DFT results

According to r²SCAN+rVV10, ZnCoSe2 (space group P-4m2) (remark: not the ground state) has a stiffness matrix element C13 of 16.26 GPa, a stiffness matrix element C33 of 22.97 GPa, a stiffness matrix element C44 of 14.63 GPa, a maximum site-projected spin moment of 2.432 μB and a ν_H of 0.239.

According to r²SCAN+D3(BJ), AlPGeS (space group P3m1) has a stiffness matrix element C13 of 12.09 GPa, a stiffness matrix element C33 of 31.64 GPa, a stiffness matrix element C44 of 9.36 GPa and a ν_H of 0.238.

At the LDA level, MnFeHfSi2 (space group I-4m2) shows a stiffness matrix element C13 of 165.0 GPa, a stiffness matrix element C33 of 277.6 GPa, a stiffness matrix element C44 of 94.17 GPa, a maximum site-projected spin moment of 1.638 μB, a magnetocrystalline anisotropy energy (positive for an easy axis) of 0.064 meV per atom and an E_MCA/V (easy axis positive) of 0.780 MJ/m³.

According to r²SCAN, MgScAg2 (space group P4/mmm) has a stiffness matrix element C13 of 66.47 GPa, a stiffness matrix element C33 of 99.79 GPa, a stiffness matrix element C44 of 46.65 GPa, a ν_H of 0.320, a polycrystalline longitudinal elastic wave velocity v_l of 4.339 km s⁻¹ and a polycrystalline transverse sound velocity of 2.232 km s⁻¹.

According to vdW-DF3-opt2, sulfur (S) (space group I4/mmm) has a stiffness matrix element C13 of 3.20 GPa, a stiffness matrix element C33 of 48.41 GPa, a stiffness matrix element C44 of 8.94 GPa and a ν_H of 0.303. Experiment gives S (amorphous, glassy) a Poisson's ratio of 0.379 (273 K).

At the r²SCAN level, Nb2MoCu (space group P4/mmm) shows a stiffness matrix element C13 of 137.7 GPa, a stiffness matrix element C33 of 272.9 GPa, a stiffness matrix element C44 of 57.10 GPa, a ν_H of 0.347, a polycrystalline longitudinal elastic wave velocity v_l of 5.600 km s⁻¹ and a polycrystalline transverse sound velocity of 2.708 km s⁻¹.

According to GGA-PBEsol, Fe6AlGaSi4 (space group P6/mmm) has a stiffness matrix element C13 of 90.60 GPa, a stiffness matrix element C33 of 338.7 GPa, a stiffness matrix element C44 of 92.52 GPa, a maximum site-projected spin moment of 1.458 μB, a ν_H of 0.257 and a polycrystalline longitudinal elastic wave velocity v_l of 7.473 km s⁻¹.

At the r²SCAN level, Ni8Al (space group I4/mmm) shows a stiffness matrix element C13 of 169.3 GPa, a stiffness matrix element C33 of 288.4 GPa, a stiffness matrix element C44 of 144.2 GPa, a maximum site-projected spin moment of 0.585 μB, a ν_H of 0.293 and a polycrystalline longitudinal elastic wave velocity v_l of 6.333 km s⁻¹.

At the HISS level, BaCaPb (space group P4/nmm) shows a stiffness matrix element C13 of 18.63 GPa, a stiffness matrix element C33 of 45.55 GPa, a stiffness matrix element C44 of 15.03 GPa, a ν_H of 0.234, a polycrystalline longitudinal elastic wave velocity v_l of 3.053 km s⁻¹ and a polycrystalline transverse sound velocity of 1.799 km s⁻¹.

At the LDA level, Sc2TeS (space group P4/mmm) shows a stiffness matrix element C13 of 21.83 GPa, a stiffness matrix element C33 of 231.8 GPa, a stiffness matrix element C44 of 19.45 GPa, a ν_H of 0.300, a polycrystalline longitudinal elastic wave velocity v_l of 5.358 km s⁻¹ and a polycrystalline transverse sound velocity of 2.864 km s⁻¹.

According to GGA-PBEsol, LiNbPt2 (space group P4/mmm) has a stiffness matrix element C13 of 108.8 GPa, a stiffness matrix element C44 of 111.7 GPa, a ν_H of 0.261, a polycrystalline longitudinal elastic wave velocity v_l of 4.323 km s⁻¹, a polycrystalline transverse sound velocity of 2.459 km s⁻¹ and a Debye temperature (elastic) of 336.4 K.

According to r²SCAN, Hf2O (space group P-3m1) has a stiffness matrix element C13 of 124.0 GPa, a stiffness matrix element C33 of 326.8 GPa, a stiffness matrix element C44 of 124.0 GPa, a ν_H of 0.253, a polycrystalline longitudinal elastic wave velocity v_l of 5.030 km s⁻¹ and a polycrystalline transverse sound velocity of 2.893 km s⁻¹.

At the GGA-PBEsol level, YInCO (space group R-3m) shows a stiffness matrix element C13 of 82.58 GPa, a stiffness matrix element C33 of 216.8 GPa, a stiffness matrix element C44 of 54.50 GPa, a ν_H of 0.270, a polycrystalline longitudinal elastic wave velocity v_l of 6.132 km s⁻¹ and a polycrystalline transverse sound velocity of 3.441 km s⁻¹.

According to GGA-PBEsol, HfRu2Cu (space group P4/mmm) has a stiffness matrix element C13 of 196.1 GPa, a stiffness matrix element C33 of 286.8 GPa, a stiffness matrix element C44 of 135.1 GPa, a ν_H of 0.319, a polycrystalline longitudinal elastic wave velocity v_l of 5.219 km s⁻¹ and a polycrystalline transverse sound velocity of 2.690 km s⁻¹.

According to GGA-PBEsol, Fe4Cd3Ge (space group P4/mmm) (constrained to the Fe4Al3Ge lattice) has a stiffness matrix element C13 of 326.3 GPa, a stiffness matrix element C33 of 389.2 GPa, a stiffness matrix element C44 of 210.3 GPa, a maximum site-projected spin moment of 1.805 μB and a ν_H of 0.370.

At the GGA-PBEsol level, Fe3Pt4Cu (space group P4/mmm) shows a stiffness matrix element C13 of 178.7 GPa, a stiffness matrix element C33 of 315.4 GPa, a stiffness matrix element C44 of 122.6 GPa, a maximum site-projected spin moment of 2.886 μB, a ν_H of 0.308 and a polycrystalline longitudinal elastic wave velocity v_l of 4.811 km s⁻¹.